compound; symmetry; theory; remark; E_form [eV per atom]
Zn3Bi2S2Cl8; C2/m; r²SCAN+D3(BJ); -; -1.1
La6In2AlGe; F222; SevenNet-0 (machine-learned potential); -; -0.5
hafnium nickel germanide HfNiGe; P-62m, no. 189; r²SCAN; -; -0.7
Se4Te2VW2; P3m1, no. 156; HSE06+D3(BJ); doubtful: it includes the strain energy of another functional's geometry; -0.4
Sc2CrPt9 intermetallic; P4/mmm, no. 123; LAK; doubtful: it includes the strain energy of another functional's geometry; -0.8
iron cobalt germanide Fe4CoGe2; R-3m, no. 166; MACE-MPA-0 (machine-learned potential); -; -0.1
Pt4CuAl5 intermetallic; P4/mmm, no. 123; rSCAN; doubtful: it includes the strain energy of another functional's geometry; -0.8
rubidium palladium mercury chloride Rb2PdHg2Cl8; C2/m, no. 12; SCAN+rVV10; doubtful: it includes the strain energy of another functional's geometry; -1.3